Simulation summary

Task: estimate the optB88-vdW//rev-vdW-DF2 result for CHCHCHCHC* + O* -> CHCCHCHC* + OH* on Ru (10-11) (remark: not checked against measurements).
Answer: reaction energy at infinite separation of the adsorbed species 0.48 eV

Task: estimate the r2SCAN+rVV10//rev-vdW-DF2 result for the adsorbate reaction H<sub>2</sub>* + Cl* ⟶ HCl* + H* on the (110) surface of molybdenum (remark: not checked against measurements).
Answer: reaction energy at infinite separation of the adsorbed species 1.55 eV